Within r2SCAN, an ordered alloy with C on 1 of 8 N sites in aluminium nitride (P63mc) (wurtzite structure, neutral Al8N7C cell of symmetry Cm, in tension along [0001], other stresses relaxed) (remark: the structure may change to another form before the highest stress; the cell distorts with no load, and only one orientation of that was followed) is found to have an Al-N bond length (most elongated bond of this type) under a tensile strain of 3.4% of 1.936 Å, an Al-N bond length (most elongated bond of this type) under a tensile strain of 5.9% of 1.970 Å, an Al-N bond length (most elongated bond of this type) under a tensile strain of 8.4% of 2.011 Å, an Al-N bond length (most elongated bond of this type) under a tensile strain of 10.9% of 2.065 Å, an Al-N bond length (most elongated bond of this type) under a tensile strain of 13.4% of 2.139 Å and an Al-N bond length (most elongated bond of this type) under a tensile strain of 15.9% of 2.263 Å.